Computed values

PET-OMAD-S (machine-learned potential) run on Mg2CdTe2Se (space group Cmc21) finished: shear modulus (Hill average) = 12.39 GPa, Young's modulus (Hill average) = 33.64 GPa, highest zone-centre vibration of the computed cell = 270.2 cm⁻¹, energy of mixing from Mg2CdTe3 and Mg2CdSe3 in the Cmc21 structure = 15.61 meV/atom, Poisson's ratio (Hill average) = 0.358, longitudinal speed of sound in a polycrystal = 3.574 km/s
PET-OMat-S (machine-learned potential) run on AlZr6Ag (space group P4/mmm) finished: shear modulus (Hill average) = 40.00 GPa, Young's modulus (Hill average) = 104.6 GPa, elastic constant C11 = 127.9 GPa, elastic constant C12 = 72.36 GPa, elastic constant C13 = 70.46 GPa, elastic constant C33 = 131.7 GPa
PET-OMAD-S (machine-learned potential) run on Ba3Sr3S2Se4 (space group C2) finished: shear modulus (Hill average) = 24.84 GPa, Young's modulus (Hill average) = 62.47 GPa, highest zone-centre vibration of the computed cell = 195.3 cm⁻¹, energy of mixing from Ba3SSe2 and Sr3SSe2 in the Immm structure = 14.98 meV/atom, Poisson's ratio (Hill average) = 0.257, longitudinal speed of sound in a polycrystal = 4.043 km/s
PBEsol run on NaKTeBrCl5 (space group P1) finished: shear modulus (Hill average) = 3.94 GPa, Young's modulus (Hill average) = 10.54 GPa, highest zone-centre vibration of the computed cell = 265.4 cm⁻¹, energy of mixing from KNaTeBr6 and KNaTeCl6 in the P312 structure = 0.108 meV/atom, Poisson's ratio (Hill average) = 0.337, longitudinal speed of sound in a polycrystal = 2.488 km/s
SevenNet-0 (machine-learned potential) run on NiAg2Zn3 (space group P4/mmm) finished: shear modulus (Hill average) = 15.13 GPa, Young's modulus (Hill average) = 43.23 GPa, elastic constant C11 = 122.5 GPa, elastic constant C12 = 88.98 GPa, elastic constant C13 = 95.09 GPa, elastic constant C33 = 108.5 GPa
PET-OMAD-S (machine-learned potential) run on Al2AgLiTe4 (space group I-4) finished: shear modulus (Hill average) = 14.55 GPa, Young's modulus (Hill average) = 38.61 GPa, elastic constant C11 = 50.26 GPa, elastic constant C12 = 29.46 GPa, elastic constant C13 = 31.78 GPa, elastic constant C33 = 48.39 GPa
r2SCAN run on Al2Te3 (space group Imm2) finished: shear modulus (Hill average) = 16.80 GPa, Young's modulus (Hill average) = 41.38 GPa, Poisson's ratio (Hill average) = 0.232, longitudinal speed of sound in a polycrystal = 3.294 km/s, transverse speed of sound in a polycrystal = 1.947 km/s
PET-OMAD-S (machine-learned potential) run on PdRb2H6 (space group Fm-3m) finished: shear modulus (Hill average) = 7.37 GPa, Young's modulus (Hill average) = 18.87 GPa, elastic constant C11 = 24.09 GPa, elastic constant C12 = 9.34 GPa, elastic constant C44 = 7.37 GPa, Poisson's ratio (Hill average) = 0.279